Y$_{2}$PdGe (space group P2$_{1}$/m, no. 11), (001) facet, 14.5 Å thick layer | r2SCAN+SOC | density of states N(E) averaged over approximately E$_{F}$ ± 0.2 eV: 0.323 states/eV per atom
WAl, slab cut parallel to the (001) plane, thickness of about 11 Å, with substitution of the outermost Al by Ni | MS-B86bl (remark: doubtful) | density of states N(E) averaged over approximately E$_{F}$ ± 0.2 eV: 0.718 states/eV per atom
Rh$_{3}$Pt$_{7}$ (space group C2/m, no. 12) | DFT-HSE06 | density of states N(E) averaged over approximately E$_{F}$ ± 0.2 eV: 1.285 states/eV per atom
PtNb$_{2}$Se$_{6}$ (space group C2/m, no. 12), 2D form, 2-layer stack | r2SCAN+D3(BJ) | density of states N(E) averaged over approximately E$_{F}$ ± 0.2 eV: 0.178 states/eV per atom
Ru$_{2}$Co$_{2}$CuAl$_{5}$ (space group P4/mmm, no. 123), (101) facet, 11.6 Å thick layer | HISS | density of states N(E) averaged over approximately E$_{F}$ ± 0.2 eV: 0.216 states/eV per atom | highest spin magnetic moment among all atomic sites: 1.922 μB
Hf$_{4}$MnRh$_{3}$ (space group P4/mmm, no. 123), (110) facet, 6.8 Å thick layer | HISS | density of states N(E) averaged over approximately E$_{F}$ ± 0.2 eV: 0.425 states/eV per atom | electron spin polarization in an energy window around E$_{F}$: -1.20 % | highest spin magnetic moment among all atomic sites: 3.916 μB
VPt$_{2}$Pd$_{6}$ (space group Fmmm, no. 69) | DFT-PBEsol | density of states N(E) averaged over approximately E$_{F}$ ± 0.2 eV: 1.070 states/eV per atom | shear modulus (VRH average): 80.19 GPa | modulus of elasticity (Hill average): 215.3 GPa | ν$_{VRH}$: 0.343 | longitudinal sound velocity v$_{l}$ (polycrystalline): 4.918 km s⁻¹ | shear sound speed (polycrystalline): 2.407 km s⁻¹
Mo$_{4}$BSi (space group P4/mcc, no. 124), (101) facet, 9.2 Å thick layer | mTASK | density of states N(E) averaged over approximately E$_{F}$ ± 0.2 eV: 0.443 states/eV per atom
IrRh$_{2}$Zn (space group I4/mmm, no. 139), (100) facet, 7.6 Å thick layer | DFT (LDA) | density of states N(E) averaged over approximately E$_{F}$ ± 0.2 eV: 1.157 states/eV per atom
La$_{2}$Ni$_{2}$Zn (space group Immm, no. 71), (100) facet, 4.3 Å thick layer | DFT-HSE06 | density of states N(E) averaged over approximately E$_{F}$ ± 0.2 eV: 0.983 states/eV per atom
KZrTe$_{2}$ (space group R3m, no. 160) | DFT-r2SCAN | density of states N(E) averaged over approximately E$_{F}$ ± 0.2 eV: 0.596 states/eV per atom | average Fermi velocity: 3.776 10⁵ m/s
CoV (space group Pm$\bar{3}$m, no. 221), (110) facet, 10.1 Å thick layer | optB88-vdW | density of states N(E) averaged over approximately E$_{F}$ ± 0.2 eV: 1.226 states/eV per atom | electron spin polarization in an energy window around E$_{F}$: 48.42 % | highest spin magnetic moment among all atomic sites: 1.177 μB
W$_{2}$Mo (space group I4/mmm, no. 139), (100) facet, 11.0 Å thick layer | DFT-HSE06 | density of states N(E) averaged over approximately E$_{F}$ ± 0.2 eV: 0.721 states/eV per atom
Hf2TaIr (space group P4/mmm), (110) surface, 9.2 Å film | r2SCAN+rVV10 | density of states N(E) averaged over approximately E$_{F}$ ± 0.2 eV: 0.772 states/eV per atom
NiAuSn$_{2}$ (space group Pmmn, no. 59), (100) facet, 7.7 Å thick layer | DFT-HSE06 | density of states N(E) averaged over approximately E$_{F}$ ± 0.2 eV: 0.415 states/eV per atom
TiPd4 (space group I4/m), (001) surface, 5.8 Å film | r2SCAN+SOC | density of states N(E) averaged over approximately E$_{F}$ ± 0.2 eV: 0.631 states/eV per atom